Compound; Space group; Theory; DOS(EF) [per eV per atom]
Sc5P3; P63/mcm; r2SCAN meta-GGA; 0.65
hexagonal Al3 Au1 Pd5; P6_3/mcm, hexagonal; r2SCAN meta-GGA; 0.32
tetragonal Ga4 La5 Sc4; I4/m, tetragonal; r2SCAN meta-GGA; 0.80
orthorhombic Sn1 Ti1 Zn1; Cmmm, orthorhombic; r2SCAN meta-GGA; 0.51